Simulation summary

- single Al atom on unsupported 1H-phase WSe₂ monolayer with a W vacancy and three of the Se atoms bonded to it also missing, cut from the upper face, adsorbed state for incidence from below: r²SCAN+rVV10 Bader charge of Al 1.75 e, Hirshfeld moment of Al 0.10 μB, net spin moment 1 μB, shortest Al-Se distance 2.43 Å, shortest Al-W distance 2.66 Å
- alpha-Al2O3 (R-3c), vacancy of O, charge +2, atom: Al with 5 O at 1.78 to 1.94 Å, 2.2 Å from the defect: DFT-r2SCAN Bader charge of Al (ground state) 2.48 e, change in the Bader charge of Al (from the perfect crystal) -0.03 e
- pristine RuAl (110) facet, surface Al atom (bonded to 6 Ru and 2 Al, and to O of the adsorbate; level with the adsorbate-free surface's top heavy atom) beside reacted SOCl2 (split into OS (on Al and Ru) and 2 × Cl (on Al and Ru)), surface concentration Γ = 1.00 nm⁻²: r²SCAN on r²SCAN+rVV10 geometries (remark: other products may be lower) Bader charge of Al (ground state) 2.03 e, Bader charge of Al (with the core hole, counting its charge) 0.91 e
- (0001) surface of β-Si₃N₄ with NH₂ and NH coverages of 6.0 and 6.0 nm⁻², Al atom (in AlCl2H5HfN3; bonded to 2 N and 2 Cl) of the adsorbed product of the step Hf-N-H* + AlCl3 → Hf-N-AlCl2* + HCl (earlier: HfCl4 binds at N-H and loses Cl as HCl, then NH3 replaces the grafted group's Cl with NH2, releasing HCl (three times)), surface concentration Γ = 0.67 nm⁻²: r²SCAN on r²SCAN+rVV10 geometries (remark: the product may have lower forms) Bader charge of Al (ground state) 2.39 e, Bader charge of Al (with the core hole, counting its charge) 2.63 e, adsorbate's gain of Bader electrons with the core hole (which overstates the charge transfer) 0.17
- amorphous InGaZnO₄ with 6.9 OH groups/nm², Al atom (bonded to 2 C and Cl, and to O of the surface) of intact adsorbed AlMe2Cl, surface concentration Γ = 0.86 nm⁻²: r²SCAN on r²SCAN+rVV10 geometries (remark: one small patch, and a learned potential made the glass; the surface is metastable, as it has a lower form; a bond of the surface opens) Bader charge of Al (ground state) 2.34 e, Bader charge of Al (with the core hole, counting its charge) 2.48 e, adsorbate's gain of Bader electrons with the core hole (which overstates the charge transfer) 0.20
- amorphous SiO2 with 4.1 OH per nm², Al atom (in C2H5Al; bonded to C, and to 2 O of the surface) of the adsorbed product of the step O-H* + O-AlEt2* → (O)2AlEt* + C2H6 (earlier: AlEt3 monomer binds at O-H and loses Et as C2H6), coverage 0.69 per nm²: r²SCAN on r²SCAN+rVV10 geometries (remark: one small patch, and a learned potential made the glass; the surface is metastable, as it has a lower form; the product may have lower forms) Bader charge of Al (ground state) 2.36 e, Bader charge of Al (with the core hole, counting its charge) 2.59 e, adsorbate's gain of Bader electrons with the core hole (which overstates the charge transfer) 0.33
- AlN, N-site Ge (GeN), net charge -1 e: DFT-r2SCAN Bader charge of Al (mean over 4 atoms 2.2 Å from the defect's centre) 2.33 e, Bader charge of Al (one atom 2.9 Å from the defect's centre) 2.42 e, Bader charge of N (mean over 10 atoms 3.2 Å from the defect's centre) -2.42 e
- Al atom inserted into amorphous Ta₂N, inserted into the largest voids, then relaxed, average over sites: DFT-r2SCAN (remark: a learned potential made the glass) Bader charge of Al (at the easiest hop's saddle) 1.67 e, Bader volume of Al (at the easiest hop's saddle) 7.7 Å³, magnetic moment of Al (at the easiest hop's saddle) 0.0 μB, distance from Al to its nearest atom (at the easiest hop's saddle) 2.00 Å
- pristine NiAl (110) facet, surface Al atom (bonded to 6 Ni and 4 Al, and to Co of the adsorbate; level with the adsorbate-free surface's top heavy atom) beside intact adsorbed CoCp(CO)2, surface concentration Γ = 1.08 nm⁻²: r²SCAN on r²SCAN+rVV10 geometries Bader charge of Al (ground state) 1.66 e, Bader charge of Al (with the core hole, counting its charge) -0.01 e
- clean Al(111), surface Al atom (bonded to 9 Al, and to O of the adsorbate; 0.1 Å above the adsorbate-free surface's top heavy atom; one of 3 alike) beside reacted O3 (split into 3 × O (on Al)), surface concentration Γ = 0.91 nm⁻²: r²SCAN on r²SCAN+rVV10 geometries (remark: other products may be lower) Bader charge of Al (ground state) 0.69 e, Bader charge of Al (with the core hole, counting its charge) -0.51 e
- Ti₃SiC₂ (P6₃/mmc), Al diffusion by exchange with a vacancy, on the Si sublattice, in a pair with one Si vacancy: DFT-r2SCAN Bader charge of Al (in the lowest state) -0.26 e, magnetic moment of Al (in the lowest state) 0.0 μB, relaxation volume (in the lowest state) 3.4 Å³, shortest Al-Ti distance (in the lowest state) 2.74 Å, shortest Al-Si distance (in the lowest state) 2.94 Å
- Al adatom on a free-standing 1T-HfS₂ monolayer containing a single top-layer S vacancy, adsorbed state for incidence from below: r²SCAN+rVV10 Bader charge of Al 0.96 e, Hirshfeld moment of Al 0.00 μB, net spin moment 1 μB, shortest Al-S distance 2.61 Å
- W (Im3̄m), Al diffusion by exchange with a vacancy, on the W sublattice, in a pair with one W vacancy: DFT-r2SCAN Bader charge of Al (in the lowest state) 1.46 e, magnetic moment of Al (in the lowest state) 0.0 μB, relaxation volume (in the lowest state) -6.2 Å³, shortest Al-W distance (in the lowest state) 2.73 Å
- amorphous Al₂O₃ layer between (001)-oriented TaN electrodes with an additional 4.8 oxygen atoms per square nanometre, Al atom (bonded to 5 O at 1.78 to 1.95 Å; 3.3 Å into the amorphous Al2O3 from the electrode's outer plane) in a stack: DFT-r2SCAN (remark: one small model of the interface; the stack has a lower, rebuilt form) Bader charge of Al (ground state) 2.60 e, gain of electrons on the atom with a core hole (in the bands within about 1 eV of the Fermi level) 0.00
- AlAs, As-site O (OAs), charge +1, atom: Al with 1 O at 1.93 Å and 3 As at 2.45 to 2.52 Å, 1.9 Å from the defect: DFT-r2SCAN Bader charge of Al (ground state) 2.08 e, change in the Bader charge of Al (from the perfect crystal) 0.09 e
- Ge, Al–F defect pair (Al_Ge–Fᵢ), at the measured lattice, charge 0, atom: Al with 1 F at 1.74 Å and 3 Ge at 2.41 to 2.42 Å, part of the defect: DFT-r2SCAN Bader charge of Al (ground state) 2.01 e